Calculations on wurtzite AlN alloyed with Sc at 16.7% of cation sites, where Sc-containing and Sc-free basal cation planes alternate (unstrained Al40Sc8N48 supercell) with r2SCAN+rVV10 yield a density of 3.332 g/cm^3, an effective polar-mode frequency perpendicular to the c-axis of 642 1/cm and an effective IR-active phonon frequency for E ∥ c of 567 1/cm.
Calculations on randomly placed interstitial O atoms in tetragonal Al3Ti (I4/mmm) (tetragonal D022, 3.1 defects for every 100 host lattice sites) with DFT (PBEsol) yield a density of 3.43 g/cm^3 and a volume change relative to the perfect crystal with the same number of lattice sites (uncertainty at least 0.5 percentage points) of 1.5 %.
With r2SCAN+rVV10, we obtain for tetragonal (P42/nmc) HfO2 with Al on 6.25% of the cation sites, Ce on 3.12% of the cation sites and compensating vacancies on 1.56% of the O sites (stress-free, one quasi-random Hf29Al2CeO63 cell) (remark: the tetragonal cell is distorted, and is tetragonal only on average) a density of 9.960 g/cm^3 and an effective infrared-active mode frequency of 250 1/cm.
Calculations on tetragonal (P42/nmc) Hf0.5Zr0.5O2 with Ni on 9.38% of the cation sites and compensating vacancies on 4.69% of the O sites (stress-free, one quasi-random Zr15Hf14Ni3O61 cell) with r2SCAN+rVV10 (remark: the tetragonal cell is distorted, and is tetragonal only on average) yield a density of 7.967 g/cm^3 and an effective infrared-active mode frequency of 248 1/cm.
Calculations on solid Sn(C9H16NS2)2(C4H9)2 (C9H16NS2 has SMILES CCN(C(=S)[S-])C1CCCCC1, C4H9 has SMILES [CH2-]CCC) (molecular crystal, space group P-1, 2 formula units per primitive cell, an ordered model of a disordered crystal) with rev-vdW-DF2 yield a density of 1.395 g/cm^3.
With r2SCAN+rVV10, we obtain for the polar Pca2₁ phase of ZrO2 with 6.25 cat.% Ce (film orientation (001), -2% biaxial strain, Zr30Ce2O64 simulation cell, one quasi-random structure) a density of 6.264 g/cm^3 and an effective infrared-active mode frequency of 314 1/cm.
With DFT (PBEsol), we obtain for randomly placed Al vacancies in Al2Y (Fd-3m) (5.9 per 100 lattice sites, or 9% of the Al sites) a density of 3.89 g/cm^3 and a volume change relative to the perfect crystal with the same number of lattice sites (uncertainty at least 0.5 percentage points) of -1.1 %.
Calculations on Ca-doped polar orthorhombic Hf0.5Zr0.5O2 (Pca2₁) with Ca on 6.25% of cation sites and charge-compensating vacancies on 3.12% of O sites (film orientation (111), 0% biaxial strain, Hf15Zr15Ca2O62 simulation cell, one quasi-random structure) with r2SCAN+rVV10 yield a density of 7.846 g/cm^3 and an effective infrared-active mode frequency of 300 1/cm.